{"formula": "NbVAl2", "sg": "#123", "xc": "r²SCAN", "universal anisotropy index": 7.1}